Simulation summary

Ru at the Σ5 (310)[001] symmetric tilt grain boundary in bcc Mo, substituting for Mo, 1.27 solute atoms per nm²; DFT (r2SCAN); minimum Ru-Mo distance 2.50 angstrom; Bader charge of the Ru solute -0.82 e; GB expansion along the plane normal, referenced to the clean GB -0.02 angstrom